Computed values

[DFT (r2SCAN)] MgSiAsP (Cc), neutral P monovacancy, phosphorus chemical potential at its upper limit: energy of formation = 3.3 eV
[r2SCAN with HSE06 band edges] ordered Sc₀.₂₅Al₀.₇₅N (Cm), C replacing N, 2a (0.3, 0, 0.29): charge-state transition level (+3/+1) referenced to the VBM = 0.77 eV, charge-state transition level (+3/+1) under the CBM = 4.26 eV, charge-state transition level (+1/0) referenced to the VBM = 0.99 eV, charge-state transition level (+1/0) under the CBM = 4.04 eV, charge-state transition level (0/-1) referenced to the VBM = 1.79 eV, charge-state transition level (0/-1) under the CBM = 3.24 eV
[r2SCAN with HSE06 band edges] orthorhombic BiVO₄, Cl replacing O, 8d site (0.15, 0.31, 0.04), growth conditions most favorable to the defect: energy of defect formation with the Fermi level at the gap centre = 0.62 eV
[hybrid DFT (HSE06)] diamond cubic Si, Te on a lattice site paired with Te on a lattice site: charge-state transition level (+2/+1) referenced to the VBM = 0.83 eV, charge-state transition level (+2/+1) under the CBM = 0.31 eV, charge-state transition level (+1/0) referenced to the VBM = 1.06 eV, charge-state transition level (+1/0) under the CBM = 0.09 eV
[r2SCAN with HSE06 band edges] K₂Pb(OH)₆ (R3̄), interstitial H, host decomposition products as atomic reservoirs: charge-state +1 formation energy (EF at the VB maximum) = -1.76 eV, charge-state -1 formation energy (EF at the VB maximum) = 4.32 eV
[hybrid DFT (HSE06)] MnV4Se8 (F-43m), (111) surface, ending in V over 3 Se, from the bulk band edges: ionization energy = 4.5 eV
[DFT (r2SCAN)] Y₃CuSnS₇(101̄0) (P6₃), outermost layer a half-occupied layer of Cu, subsurface S, from the bulk band edges: CBM depth below vacuum = 4.2 eV
[r2SCAN with HSE06 band edges] Rb₂ZnH₄ (Pnma), Cu replacing Zn, host decomposition products as atomic reservoirs: charge-state +1 formation energy (EF at the VB maximum) = -0.72 eV, charge-state 0 formation energy (EF at the VB maximum) = 1.80 eV, charge-state -1 formation energy (EF at the VB maximum) = 4.57 eV